{"compound": "RhAl", "space_group": "Pm-3m, cubic", "system": "Y diffusing by the vacancy mechanism, substituting for Al, as a complex with a vacant Al site", "method": "optB86b-vdW on r2SCAN geometries", "remark": "not checked against measurements; an upper bound; activation energies built on it missed their lab check", "barrier to long-range 3D migration [eV]": 1.81, "peak energy of the highest impurity–vacancy exchange step, measured from the most strongly bound impurity–vacancy pair [eV]": 1.43}
{"compound": "Zr", "space_group": "P63/mmc, hexagonal", "system": "interstitial Cr (Cr_i) diffusion", "method": "optB86b-vdW on r2SCAN geometries", "remark": "not checked against measurements; activation energies built on it missed their lab check", "energy barrier for migration parallel to [001] [eV]": 0.09}